Calculated properties

DFT (r2SCAN) run on RuRhPt₄ (P4/mmm) finished: magnetization M = 0.0 μB/atom